Calculated properties

hexagonal CoNiP by HSE06 hybrid DFT → near-Fermi-level density of states (DOS, window half-width ≈ 0.2 eV) 0.247 states/eV per atom
CsBaSb in P4/nmm by DFT (PBEsol) → conduction-band effective mass 0.26 mₑ
AuCuGa₂O₄ in P6̄m2, No. 187 by r2SCAN meta-GGA (remark: without LO-TO splitting) → maximum zone-center phonon frequency (no LO-TO splitting) 743 cm-1
CdMg₆Se₈Zn in P4/mmm, No. 123 by HSE06 hybrid DFT → ΔE_f -1.2 eV/atom
eta-N₂Ti₃, at 10 gigapascals by DFT (PBEsol) → near-Fermi-level density of states (DOS, window half-width ≈ 0.2 eV) 0.494 states/eV per atom
CaCu₂Se₄Si in I4̄2m, No. 121 by DFT (PBEsol) → calculated minimum direct energy gap 1.213 eV
Ga₆O₁₂Sr₄Te in I4̄3m, No. 217, using the Sr₄Al₆O₁₂Te cell parameters by LC-ωPBE (remark: without LO-TO splitting) → maximum zone-center phonon frequency (no LO-TO splitting) 906 cm-1
Cs2LiCdF6 in I4/mmm by HSE06 hybrid DFT (remark: doubtful: it relaxed to a cell whose proportions differ from the given one's by over 8%; without LO-TO splitting) → maximum zone-center phonon frequency (no LO-TO splitting) 513 cm-1
Ga₃O₇V in R3m, No. 160 by GFN1-xTB (tight binding) → single-crystal elastic constant C44 12.62 GPa, VRH Poisson's ratio 0.392, v_L (polycrystal) 5.415 km/s, polycrystalline transverse sound velocity 2.282 km/s, Θ_D (elastic) 336.7 K
MgPSb₃Si₂Zn in P1, No. 1 by DFT (PBEsol) (remark: without LO-TO splitting) → maximum zone-center phonon frequency (no LO-TO splitting) 429 cm-1
AuBaZn₃ in I4mm, No. 107 by DFT (PBEsol) → ΔE_f -0.3 eV/atom
Al₂GaN₄Y in Pmm2, No. 25 by PET-OMat-S (machine-learned potential) → volume 13 Å³ per atom
Hg₂Mg₂SSe₃ in P3m1, No. 156 by DFT (PBEsol) → lowest optical phonon frequency at Γ (imaginary shown as negative) 20.07 cm-1
H₂ILa in R3̄m, No. 166 by r2SCAN+D3(BJ) → lowest optical phonon frequency at Γ (imaginary shown as negative) 36.07 cm-1
Hg₄Na₄Se₃Te in Cm, No. 8 by DFT (PBEsol) (remark: doubtful) → average ε_∞ 7.814, long-wavelength index of refraction (isotropic average) 2.795
HgTe₃Zn₂ in P3m1, No. 156 by HSE06 hybrid DFT → lowest optical phonon frequency at Γ (imaginary shown as negative) 27.63 cm-1
As₃La₄Pt₄Sb in Imm2, No. 44 by r2SCAN meta-GGA → volume 23 Å³ per atom
γ-CuTi in P4/nmm, No. 129, +3% (110) biaxial strain, out-of-plane dimension fixed by SevenNet-l3i5 (machine-learned potential) → E_strain 25.87 meV atom⁻¹, mean in-plane stress σ_∥ (positive = tensile) 8.876 GPa
Hg2Cd4TeSSe4 in Cm by SG4 → ΔE_f -0.4 eV/atom
Fe5MoGe2 in P-4m2 by HSE06 hybrid DFT → calculated band gap 0.0 eV
Fe₂PSiY in I4mm, No. 107 by DFT (PBEsol) → K_0 168 GPa
Pt₃Sc₂Zr in Immm, No. 71 by HSE06 hybrid DFT → calculated band gap 0.0 eV
AsCl₆MgRb in P312, No. 149 by r2SCAN meta-GGA → D_calc 2.447 g cm⁻³, mean nearest-neighbour (NN) spacing 2.594 Å, cell parameter a 6.498 Å, unit-cell edge length c 7.374 Å, mean bond length between the As site and its 6 nearest neighbours 2.510 Å
As₄Ca₄CdZn in Cm, No. 8 by r2SCAN meta-GGA → volume 25 Å³ per atom